Calculated properties

Ir(111) with its terrace covered by 1.0 O per nm², etch step *Ir + *O → IrO(g) (the Ir is an adatom, and takes O from the terrace), 1.02 nm² cell by RPBE//r2SCAN+rVV10 (remark: not checked against measurements; its electronic state is in doubt) => reaction energy to the adsorbed products, before desorption -0.16 eV, ΔE_reaction (product adsorbed, most stable form found) -1.50 eV
MgSiO3 (amorphous), reaction Si-O + H2O → Si-OH + H-O of one molecule with one Si-O bond, lowest found in a search over such bonds by r2SCAN+rVV10 (remark: this method missed its lab check on reaction energies; a learned potential made the glass; the search is unsure in glasses with a metal) => ΔE_rxn (vs. free molecule + empty glass, negative = favourable) -0.96 eV
surface reaction PF(ads) → F(ads) + P(ads) on Si-terminated CoSi2(111) by RPBE//rev-vdW-DF2 (remark: not checked against measurements) => ΔrE for separately adsorbed species -0.65 eV
Cu(111) (clean surface), reaction [C4H9O3P]H* + RuO4 → [C4H9O3P]RuO3(OH)* at a full inhibitor layer of butylphosphonic acid (bound by BuPO3H2 → PC4H10O3* + ½ H2; 5.4 per nm²), less one molecule per cell,, 1.48 nm² cell by r2SCAN+rVV10 (remark: not checked against measurements; the reference layer relaxed to a lower form) => reaction energy from the separated reactants to the adsorbed products -2.40 eV
the reaction HCO* → CO* + H* on Co/Si-terminated CoSi(100) by RPBE//rev-vdW-DF2 (remark: not checked against measurements) => ΔrE for separately adsorbed species -0.90 eV
the reaction AlHF2* → AlHF* + F* on Al/Ir-terminated IrAl(110) by r2SCAN+rVV10//rev-vdW-DF2 (remark: this method puts whole depositions too far uphill; a bond is so stretched that an adsorbate may be little more than its pieces) => ΔrE for separately adsorbed species 1.13 eV
2×1-reconstructed Ge(001) with a single atomic layer of Si at the surface, otherwise H-saturated, reaction Cl* + H* → HCl(g) (recombinative desorption) with one atom from each of two neighbouring top atoms that aren't dimerised (SiH-Cl and SiH-H), 2.56 nm² cell by RPBE//r2SCAN+rVV10 (remark: not checked against measurements) => ΔE_rxn (separated products) 0.53 eV, reaction energy to the adsorbed products, before desorption 0.62 eV, product desorption energy -0.09 eV
reaction cyclo[CH(SiCl2)CHCHCHCH]* → (Cp)* + SiCl2* on Si-terminated ZrSi2(021) (axes c < a < b) by RPBE//rev-vdW-DF2 (remark: not checked against measurements) => ΔrE for separately adsorbed species -0.55 eV
CH2C(O)CHC(CH2)O* + O* -> CH2C(O)CHC(CH)O* + OH* on Ru (0001) by rev-vdW-DF2 (remark: not checked against measurements) => ΔrE for separately adsorbed species 1.16 eV
reaction Ti(CH3CH(CH3)O)2* + H* → Ti(CH3CH(CH3)O)* + CH3CH(CH3)OH* on Si-terminated C54-TiSi2(111) by RPBE//rev-vdW-DF2 (remark: this method puts whole depositions too far uphill) => ΔrE for separately adsorbed species 0.46 eV
Si(110) with all other surface sites terminated by H, reaction BH2* + H* → BH* + H2(g) (elimination from an adsorbed fragment; the group's H leaves with the other site's H, and its B atom bonds to that site) at two bonded surface atoms (Si-BH2 and Si-H), 1.25 nm² cell by r2SCAN+rVV10 (remark: not checked against measurements) => reaction energy to the separated products 1.89 eV, reaction energy (to the adsorbed products, before desorption) 1.86 eV, gaseous product desorption energy 0.03 eV
decomposition of surface-bound CH3C(O)O to surface-bound CH3CO and oxygen adatom on Rh(111) by r2SCAN+rVV10//rev-vdW-DF2 (remark: not checked against measurements; the slab's lower magnetic state isn't used) => ΔrE for separately adsorbed species 0.21 eV